DFT results

compound & symmetry & method & remark & formation energy [eV/atom] \\
\hline
KCuBi₂O₂Se₂ & P-4m2, no. 115 & HSE06 & - & -0.6 \\
CeCo₃B₂ & P6/mmm, no. 191 & SOGGA & - & -0.6 \\
MgHgZnSe3 & Imm2 & SevenNet-l3i5+D3(BJ) (machine-learned potential) & - & -0.7 \\
Ti₅Mo₃ & P4/mmm, no. 123 & r2SCAN & - & 0.0 \\
CsBrF₆ & R-3m, no. 166 & LDA & - & -1.8 \\
Ga₂F₃ & C2/m, no. 12 & AM05 & - & -1.9 \\
CrPt₆As & P4/mmm, no. 123 & LDA & - & -0.1 \\
Cu3AuS2 & R32 & PBEsol & - & -0.1 \\
TiRuFeGe & F-43m, no. 216 & PBEsol & - & -0.6 \\
BaTlO₃ & Pm-3m, no. 221 & r2SCAN & - & -1.5 \\
SnTiSSe₃ & Pm, no. 6 & vdW-DF2 & doubtful: it includes the strain energy of another functional's geometry & -0.7 \\
Rb₂SnClBr₅ & I4mm, no. 107 & rSCAN & doubtful: it includes the strain energy of another functional's geometry & -1.5 \\
HfCr₃Al₂C₂ & P3m1, no. 156 & r²SCAN+rVV10 & - & -0.2 \\
VMo₂TaS₈ & P3m1, no. 156 & r²SCAN+rVV10 & - & -1.1 \\
KAs₄N₃O₆ & P6/mmm, no. 191 & vdW-DF-C09 & doubtful: it includes the strain energy of another functional's geometry & -0.9 \\
Ru2O2I3Br & C2 & rev-vdW-DF2 & - & -0.7 \\